First-principles data

Crystal	Space group	Theory	Reflectance at 450 nm [%]	Reflectance at 550 nm [%]	Reflectance at 633 nm [%]	Reflectance at 650 nm [%]
monoclinic Pt₂NiY₃	P2₁/m, #11	r2SCAN meta-GGA	49	52	54	55